DFT results

Q: What does RPBE on r2SCAN geometries give for Mn diffusion by exchange with a vacancy in ditungsten carbide (space group #162) (W-site substitutional–vacancy pair, vacancy also on the W site)?
A: The magnetic moment of Mn (at the transition state) is 2.16 μB.

Task: estimate the optB86b-vdW on r2SCAN geometries result for Mn diffusion by exchange with a vacancy in diniobium nitride (space group #162) (Nb-site substitutional–vacancy pair, vacancy also on the Nb site).
Answer: magnetic moment of Mn (at the transition state) 1.37 μB